gallium arsenide, Ba_{Ga}, 1×10²⁰ cm⁻³ defects in the -1 charge state, Ba displaced from the lattice site on relaxation, without phonon–carrier scattering by PBEsol (partly with r2SCAN force constants) + T-matrix and Boltzmann transport (remark: the same calculation in r2SCAN missed its lab check on dopants that give free carriers; from a small supercell, whose images affect the defect strongly; rough, as an atom is too loosely held to be harmonic) → lattice thermal conductivity at 300 K (with only the defect's mass change) 27.6 W/(m K)
AlMe2Cl adsorbed on Si0.5Ge0.5(100)-(2×1), with one Cl on each dimer atom, coverage 0.82 per nm², reacted: split into AlCH3Cl2 (with Cl from the surface, on Cl) and CH3 (on Si), 1 Al-C bond opened by RPBE-D3//r2SCAN+rVV10 (remark: not checked against measurements; one random arrangement of the alloy; counts from the monomer, though the vapour can be largely dimers; other products may be lower) → reactive adsorption energy from the gas (negative if exothermic) -1.17 eV
[Pb(NH2OH)(OH)(H2O)4]⁺(aq), distorted pentagonal pyramidal, singlet, ligand bound by 1 amine N, protonated at O on N; ligand, in any protonation state: hydroxylamine by ωB97M-V/SMD//B3LYP-D4 with no outer waters → intrinsic atomic orbital charge on Pb 1.21 e, intrinsic atomic orbital charge on the NH2OH ligand 0.05 e, mean intrinsic atomic orbital charge per water ligand 0.08 e, intrinsic atomic orbital charge on the hydroxide ligand -0.57 e, intrinsic atomic orbital charge on the most positive H 0.425 e
silicon, Cr_{i}, total magnetic moment 5 μB for q = +1 and 4 μB for q = 0 by DD-r2SCAN + one-dimensional multiphonon theory with HSE06 coupling (remark: from an extrapolated curve; near or past the s-wave limit, so it only shows fast capture; such values missed their lab check badly, and real capture can be far faster) → direct multiphonon capture cross-section at 300 K (electron capture at charge +1) 2.1e-13 cm²
amorphous InGaZnO4, O atom (bonded to 2 In and 2 Zn; 3.37 Å from the defect) at an O vacancy (charge +2; the missing O was bonded to 2 In and 1 Zn; nearest metals Zn at 2.0 Å, In at 2.1 Å, In at 2.3 Å, Zn at 2.7 Å and Zn at 3.1 Å) by HSE06 on r2SCAN geometries (remark: such values missed their lab check; a learned potential made the glass) → quadrupole coupling C_Q of ¹⁷O 3.43 MHz
wurtzite ZnO (P63mc), Ni migration by the vacancy mechanism, path: the lowest for long-range travel within one plane, on Zn's site, paired with a vacancy of Zn, charge -2 by hybrid DFT (HSE06) (remark: not checked against measurements) → migration barrier 1.12 eV
surface reaction CH3N_ads → CH2N_ads + H_ads on single-crystal Ru(10-15) by rev-vdW-DF2 → C-H distance in the transition state (breaking bond) 1.51 Å, magnitude of the transition state's imaginary frequency (rigid slab) 877 cm-1, net Bader charge on the adsorbate in the transition state -0.63 e, zero-point correction to the forward barrier -0.14 eV
amorphous In-Ga-Zn oxide (In:Ga:Zn = 2:1:2), O atom (bonded to 2 In and 1 Zn; 3.56 Å from the defect) at an O vacancy holding two H (charge +2; as one H on metal and a hydroxyl; the missing O was bonded to 2 In and 2 Zn; nearest metals In at 2.2 Å, In at 2.6 Å, Zn at 2.7 Å, Zn at 3.0 Å and In at 3.8 Å) by DFT (r2SCAN) (remark: such values missed their lab check; a learned potential made the glass; the structure isn't a minimum in HSE06) → quadrupole coupling C_Q of ¹⁷O 5.79 MHz, field-gradient asymmetry η 0.43